We ran r2SCAN meta-GGA on Cr3MnGaAl (P4mm) and found that its formation energy is 0.07 eV per atom.
When BaNi2As2 (C2/m) is calculated with DFT-LDA, the formation energy is -0.70 eV per atom.
When Cd₄CI₄ (#139) is calculated with WC (remark: doubtful: it includes the strain energy of another functional's geometry), the formation energy is 0.13 eV per atom.
We ran PET-OMat-S+D3(BJ) (machine-learned potential) on Sc2In2BN5 (Cm) and found that its formation energy is -0.72 eV per atom.
When PdAuSn₆Bi₂ (#3) is calculated with DFT (PBEsol), the formation energy is -0.17 eV per atom.
When PtIrNi₂Si₄ (#6) is calculated with MACE-MPA-0 (machine-learned potential), the formation energy is -0.60 eV per atom.
We ran RPBE on Sc₂PtPdBi₂ (#160) and found that its formation energy is -0.86 eV per atom.
We ran DFT (PBE) on CoRu₃AgCd₃ (#99) and found that its formation energy is 0.35 eV per atom.
When AgAuCuSn (#156) is calculated with DFT (PBEsol), the formation energy is 0.06 eV per atom.
When In₃GaSe₂S₂ (#160) is calculated with BLYP+D3, the formation energy is -0.71 eV per atom.
When NbWS₂Te₂ (#187) is calculated with DFT-LDA (remark: doubtful: it includes the strain energy of another functional's geometry), the formation energy is -0.68 eV per atom.
We ran PET-OMat-S (machine-learned potential) on Cd2ZnSeTe2 (Imm2) and found that its formation energy is -0.50 eV per atom.
We ran DFT (PBEsol) on Hf₄CdAlC₂ (#187) (remark: doubtful: it includes the strain energy of another functional's geometry) and found that its formation energy is -0.66 eV per atom.
When Ba₂SrNb₃O₉ (#164) is calculated with MACE-MPA-0 (machine-learned potential), the formation energy is -2.91 eV per atom.
When AuNi₃Sn₄ (#12) is calculated with DFT (PBEsol), the formation energy is -0.18 eV per atom.
We ran PET-OMAD-S+D3(BJ) (machine-learned potential) on BiSbTe₃ (#10) and found that its formation energy is -0.17 eV per atom.
We ran DFT (PBE) on ZrNiSi₂ (#31) (remark: doubtful: it includes the strain energy of another functional's geometry) and found that its formation energy is -0.64 eV per atom.
We ran PBE+D3(BJ) on Nb₂WSnSe₈ (#44) and found that its formation energy is -0.50 eV per atom.
We ran DFT (PBE) on Sb₂AlP₃ (#187) and found that its formation energy is 0.13 eV per atom.
When MnGeSb₂TeSe₄ (#8) is calculated with revTPSS (remark: doubtful: it includes the strain energy of another functional's geometry), the formation energy is -0.22 eV per atom.
We ran DFT (PBEsol) on Li2SrTa2Te7 (I4/mmm) and found that its formation energy is -0.42 eV per atom.
We ran PET-MAD-S 1.6 (machine-learned potential) on Nb₂AsP (#44) and found that its formation energy is -0.94 eV per atom.
When Sc₂V₂PtCu (#123) is calculated with BLYP (remark: doubtful: it includes the strain energy of another functional's geometry), the formation energy is -0.15 eV per atom.
When TaMoS₄ (#187) is calculated with PBE+D3(BJ), the formation energy is -1.07 eV per atom.
We ran MACE-MPA-0 (machine-learned potential) on Pb₂SnHfS₆ (#38) (remark: doubtful: it relaxed to a cell whose proportions differ from the given one's by over 8%) and found that its formation energy is -0.65 eV per atom.
When BaPbZr2O6 (Amm2) is calculated with MACE-MPA-0 (machine-learned potential), the formation energy is -2.98 eV per atom.
When covellite CuS (#194) is calculated with DFT-LDA, the formation energy is -0.32 eV per atom. In experiments on it, the formation enthalpy is -53.1 kJ/mol (covellite, 298.15 K).
When B₂NAs (#156) is calculated with DFT (PBEsol), the formation energy is 0.09 eV per atom.
When Ge2BiSb3Se8 (R3m) is calculated with DFT-LDA, the formation energy is -0.28 eV per atom.
We ran DFT (PBEsol) on NbIrCo₂ (#123) and found that its formation energy is -0.35 eV per atom.
We ran SCAN on Pb₃GeSe₄ (#123) (remark: doubtful: it includes the strain energy of another functional's geometry) and found that its formation energy is -0.43 eV per atom.
We ran DFT (PBEsol) on B₂NSb (#156) and found that its formation energy is 0.71 eV per atom.